Calculated properties

Task: estimate the DFT-r2SCAN result for AlB2-type VB2 (P6/mmm) (+4.5% shear strain between [0001] and [1-100]).
Answer: mean nearest-neighbour (NN) spacing 1.895 angstrom, shortest center-to-vertex distance in the V coordination polyhedron 2.239 angstrom and longest V–neighbour distance in the first coordination sphere 2.341 angstrom

Q: What does MS-B86bl give for BiNbTi2 (#123)?
A: The calculated bandgap energy is 0.00 eV.